Simulation summary

Formula; Space group; Case; Functional; Result
Na3HI2; Cmcm; spin polarization neglected; r2SCAN+rVV10; volume 28.2 Å³ per atom
Pt2FeAl; P4/mmm; -; r2SCAN; "largest atomic moment 3.22 μB; magnetisation 0.00 T; size of the spin polarisation at Fermi level 0.00 %; lead of parallel spins over the best other order -80 meV per magnetic atom"
FeRuIrGe; P4/nmm; -; r2SCAN; "shear modulus 70 GPa; Young's modulus 192 GPa"
(120)-oriented ZnSiP2 surface; Pna21; -; r2SCAN; surface energy 0.87 J/m²